DFT results

Nb$_2$Ru (P$\bar{3}$m1) by PET-OMat-S (machine-learned potential) -> bulk modulus 211 GPa
Cs$_2$NbBr$_2$I$_4$ (C2/m) by PBEsol+DMFT -> largest lasting moment of a d shell in the paramagnet 0.973 μB, largest instantaneous moment of a d shell 1.721 μB
Ti$_2$AgAu$_3$Ga$_2$ (P4mm) by TM (remark: doubtful: it includes the strain energy of another functional's geometry) -> energy of mixing from TiAu2Ga and TiAg2Ga in the P4/mmm structure -7.161 meV/atom
BaInTeO6 (P312), (11-20) surface, 10.9 Å film by MS0 -> density of states within about 0.2 eV of the Fermi level 1.114 states/eV per atom
ordered Cd$_{0.875}$Hg$_{0.125}$S$_{0.875}$Se$_{0.125}$ (Cm), neutral native cadmium interstitial (Cd$_\text{i}$), 32-site supercell by LDA -> calculated gap between filled and empty levels 0.062 eV
(100) tetragonal SrHfIr2Al surface (I-4m2), 17.0 Å film by optB88-vdW -> calculated band gap 0.00 eV
LiH$_2$OCl (Pmma), substitutional bromine on the chlorine site (BrCl), 1 of 8 replaced by LDA (remark: doubtful: it includes the strain energy of another functional's geometry) -> substitution energy 0.40 eV
Mn (P6$_3$/mmc), (0001) face, 9.9 Å thick film by MACE-MPA-0 (machine-learned potential) -> surface energy 2.28 J/m2
TaIr$_5$ (Cmmm) by PET-OMat-S (machine-learned potential) -> volume 15.0 Å³/atom
TaFe$_2$Ni$_9$ (P4/mmm) by r²SCAN+rVV10 -> density of states within about 0.4 eV of the Fermi level 0.547 states/eV per atom, spin polarisation near the Fermi level -50.27 %, largest spin moment on one atom 3.306 μB
CrB-type MnB, (100) face, 7.3 Å thick film by PET-OMat-S (machine-learned potential) -> surface energy 3.26 J/m2
Cd$_6$Se$_5$Te (Pmm2), neutral interstitial fluorine (F$_\text{i}$), pure-element reservoirs, 24-atom supercell by r²SCAN -> formation energy -2.04 eV
Sr$_2$In$_2$O$_5$ (C2/m) by GW (G₀W₀@PBE) -> calculated smallest direct gap 3.193 eV
Cs$_2$CaZn$_2$Se$_3$S (Cm) by HSE -> density 4.416 g/cm³, mean distance to the nearest neighbour 2.752 Å, lattice constant a 15.95 Å, lattice constant b 4.187 Å, lattice constant c 8.386 Å, β of the conventional cell 108.7 °
beta-GaTe, substitutional silver on the tellurium site (AgTe), 1 of 16 replaced by rVV10 -> substitution energy 1.92 eV
BiAt (C2/m), substitutional lead on the bismuth site (PbBi) (5-fold site), 1 of 12 replaced by HSE06+D3(BJ) (remark: doubtful: it includes the strain energy of another functional's geometry) -> substitution energy 0.03 eV